{"compound": "α-cristobalite SiO2(101) with 4.9 single silanols per nm²", "system": "reaction O-Fe(C5H5)* + NH3 → O-Fe(NH2)* + CpH (co-reactant's ligand exchange; following O-H* + FeCp2 → O-Fe(C5H5)* + CpH; the grafted Fe is bonded to one O and one OH of the surface), 1.63 nm² cell", "method": "ωB97M-V//r²SCAN+rVV10", "remark": "r2SCAN+rVV10 missed its lab check on barriers; a lower path may exist", "ΔE‡ (from the adsorbed state) [eV]": 1.76, "ΔETS with reactants at infinite separation as reference [eV]": 0.78, "reverse activation energy from the adsorbed products [eV]": 0.81, "maximum uphill energy along the full pathway through desorption, from any state to any later one [eV]": 1.76}
{"compound": "otherwise clean Ge(001)-2×1", "system": "reaction SiHCl2* → SiHCl* + Cl* (decomposition of an adsorbed fragment; the group's Cl moves to a surface Ge atom that is three or more bonds from its site, and its Si atom bonds to a surface Ge atom that is two bonds from its site) at the two atoms of one dimer (Ge-SiHCl2 and Ge-H), 2.56 nm² cell", "method": "RPBE//r²SCAN+rVV10", "remark": "r2SCAN+rVV10 missed its lab check on barriers; a state with two lone dangling bonds may have a lower, spin-polarized form; the reference surface relaxed to a lower form", "activation energy barrier (Ea) [eV]": 1.21, "Ea,rev [eV]": 0.49}